Computed values

Compound	System	Functional	Remark	Bond length Ge-H [Å]	Shortest bond length Ge-Ge [Å]	Longest bond length Ge-Ge [Å]	Bond length Ge-F (to the adsorbate) [Å]
germanium (100) surface (2×1) whose dimers each carry one hydrogen atom and one OH group, with all the groups on the same side of the row	surface Ge atom (bonded to H and 2 Ge, and to F of the adsorbate; 1.5 Å below the adsorbate-free surface's top heavy atom) beside reacted XeF2 (split into Xe (with no bond to the surface) and 2 × F (on Ge)), coverage = 0.78/nm2	r2SCAN+rVV10	other products may be lower	1.52	2.44	2.45	1.82